Computed values

| Formula | System | Method | Remark | Result |
|---|---|---|---|---|
| amorphous Si3N4 with 4.3 F and 4.3 NH per nm² | etch step H(g) → H (on the site's neighbour N), with none of the surface's bonds parted (the first reaction of H• near the Si-N back bond (to *NH) of (*N)2(*NH)SiF), near the site: one N that starts bonded to H at 1.01, Si at 1.69 and Si at 1.71 Å, 1.16 nm² cell | HSE06-D3(BJ)//r²SCAN+rVV10 with a ωB97M-V cluster correction | r2SCAN+rVV10 missed its lab check on barriers; another bond may react more easily; its edge-sharing tetrahedra may be unusually reactive; one patch of a glass that a learned potential made; one site of one small amorphous model; semilocal DFT tends to lower or remove radicals' barriers; the surface is metastable, as it has a lower form | forward barrier from the adsorbed state 0.96 eV; E(TS) − E(separated reactants) 0.98 eV; overall barrier height (largest energy of any state relative to any preceding state) 0.98 eV |
| glassy MgSiO3 | reaction Si-O + HBr → Si-Br + H-O of one molecule with one Si-O bond, at the bond giving the lowest saddle point located | PBE0-D3(BJ) on r²SCAN+rVV10 geometries | barely checked against measurements; a learned potential made the glass; probably about 0.2 eV too low, to judge by coupled cluster on molecules; the search is unsure in glasses with a metal; the molecule may have easier ways to react; a higher saddle may lie on the way; includes the molecule's move from another atom, where it may react more easily | barrier to reaction from the molecule's energetically most favourable state beside the bond 0.04 eV |
| (101) surface of α-cristobalite SiO2 with a single-silanol density of 4.9 nm⁻² | etch step (*O)3SiF + H2O(g) → (*O)2SiF(OH) + *OH (H2O breaking the Si-O back bond; biaxially strained by -4%), lateral cell size: 1.50 nm² | RPBE//r²SCAN+rVV10 | r2SCAN+rVV10 missed its lab check on barriers | forward barrier from the adsorbed state 2.06 eV; E(TS) − E(separated reactants) 1.70 eV; backward barrier 1.53 eV |
| clean GaAs(110) | reaction PH3(g) → PH2* + H* (dissociative adsorption; PH2 goes to the Ga atom and H to the Bi atom) at two bonded surface atoms (bare Ga and bare Bi), 1.35 nm² cell | RPBE//r²SCAN+rVV10 | r2SCAN+rVV10 missed its lab check on barriers; a higher saddle may lie on the way | Ea (relative to the adsorbed state) 1.49 eV; apparent activation energy (TS relative to the separated reactants) 1.35 eV; reverse activation barrier Ea(rev) 0.67 eV |
| H/Si0.5Ge0.5(100)-(2×1) at a coverage of one H on each dimer atom | etch step (*Si)GeF3 + HF(g) → *SiH + GeF4(g) (HF breaking the last Ge-Si back bond; once the site has reacted with 2 HF), Ge site with initial Ge-F bond lengths of 1.73, 1.75 and 1.75 Å and Ge-Si of 2.39 Å, cleavage of the 2.39 Å bond, 1.22 nm² surface cell | HSE06-D3(BJ)//r²SCAN+rVV10 with a CCSD(T) cluster correction | r2SCAN+rVV10 missed its lab check on barriers; one random arrangement of the alloy | forward barrier from the adsorbed state 2.48 eV; E(TS) − E(separated reactants) 2.13 eV |
| Ge(001)-(2×1) with no spectator adsorbates around the reaction site | reaction CH2* → CH* + H* (decomposition of an adsorbed fragment; the group's H moves to a surface Ge atom that is bonded to its site) bridging neighbouring atoms of two dimers in one row (Ge and Ge), 2.56 nm² simulation cell | HSE06-D3(BJ)//r²SCAN+rVV10 | r2SCAN+rVV10 missed its lab check on barriers; the surface rearranged as it relaxed | forward reaction barrier, Ea,fwd 2.98 eV |
| LaF3(0001) slab | ligand transfer F* + HBr → Br* + HF, which hands Br to a top La atom (originally bonded to 9 F), in-plane supercell area: 1.33 nm2 | rev-vdW-DF2//r²SCAN+rVV10 | r2SCAN+rVV10 missed its lab check on barriers; a lower path may exist | activation energy Ea, referenced to the adsorbed state 0.13 eV; energy of the transition state relative to the isolated reactants -0.30 eV; reverse barrier height referenced to the adsorbed products 0.32 eV |
| Si(111) with every top Si atom bearing a single H | etch step Cl2(g) → Cl (on a further Si) + Cl (on a further Si), with the surface's Si-Si and Si-Si parted, and Si-H formed (the first reaction of Cl2 near the Si-Si back bond of (*Si)2SiCl2; once the site has reacted with 1 HCl), in-plane supercell area: 1.15 nm2 | RPBE//r²SCAN+rVV10 | r2SCAN+rVV10 missed its lab check on barriers; another bond may react more easily | activation energy Ea, referenced to the adsorbed state 0.72 eV; energy of the transition state relative to the isolated reactants 0.92 eV; barrier height for the reverse reaction 1.17 eV; highest overall barrier between any state and a later state on the energy profile 0.92 eV |
| hydroxylated bixbyite In2O3(111), with 3.4 bridging OH per nm² | reaction O-H* + SnI4 → O-SnI3* + HI (first ligand exchange), 1.78 nm² cell | rev-vdW-DF2//r²SCAN+rVV10 | r2SCAN+rVV10 missed its lab check on barriers; a lower path may exist; the saddle may be that of another motion | Ea (relative to the adsorbed state) 1.34 eV; apparent activation energy (TS relative to the separated reactants) 0.07 eV; backward barrier from an intermediate 0.29 eV; effective energy barrier including the desorption step (largest climb from any state to any later state) 1.53 eV |
| glassy As2Se3 | reaction As-Se + HCl → As-Cl + H-Se of one molecule with one As-Se bond, for one representative 2.41 Å As–Se bond, attacked As coordinated by 3 Se, leaving Se by 2 As, As–Se–As angle 93° | r²SCAN on r²SCAN+rVV10 geometries | barely checked against measurements; a learned potential made the glass; probably about 0.2 eV too low, to judge by coupled cluster on molecules; the highest of 2 saddles; next to no barrier is left with zero-point energy | barrier to reaction from the molecule's energetically most favourable state beside the bond 0.02 eV |
| hydroxylated m-HfO2(001) slab carrying 7.6 bridging OH groups per square nanometre | reaction O-AlMe2* + H2O → O-AlMe(OH)* + CH4 (co-reactant's ligand exchange; following O-H* + AlMe3 → O-AlMe2* + CH4; the grafted Al is bonded to two O and one OH of the surface), computational cell spanning 1.06 nm^2 | rev-vdW-DF2//r²SCAN+rVV10 | r2SCAN+rVV10 missed its lab check on barriers; the barrier may be largely the molecule's release from another site | forward barrier from the adsorbed state 1.08 eV; ΔE‡ relative to separated reactants 0.09 eV; reverse activation barrier Ea,r with respect to the adsorbed products 1.80 eV |
| hydroxylated hexagonal La2O3(0001) surface with 10.0 OH/nm² | reaction OH* + MeOH → OMe* + H2O (surface group's replacement), 1.20 nm² simulation cell | RPBE//r²SCAN+rVV10 | not checked against measurements; a higher saddle may lie on the way; the barrier may be largely the molecule's release from another site; the saddle covers only part of the step | Ea (relative to the adsorbed state) 0.59 eV; apparent activation energy (TS relative to the separated reactants) 0.31 eV; Eb,rev referenced to the adsorbed products 0.14 eV; effective energy barrier including the desorption step (largest climb from any state to any later state) 0.59 eV |